Computed values

Tl3MoF6 in C2/m | r²SCAN+U | volume: 19.1 Å³ per atom
Fe3RuS8 in P2/m | r²SCAN+rVV10 | volume: 13.9 Å³ per atom